Simulation summary

ωB97M-V/SMD//B3LYP-D4 predicts that the aqueous cleavage of the Si-O bond of Si(OSiH3)2F-OSiH3 (a cluster model of SiO2) by F⁻ (3 further explicit waters, etchant at 1 mol/L, associative path) (remark: this method missed its lab check; no saddle was found, so a constrained structure stands in for it) has an electronic energy of the second transition state (Si–O bond breaking) with respect to the isolated reactants of -5.9 kJ mol⁻¹.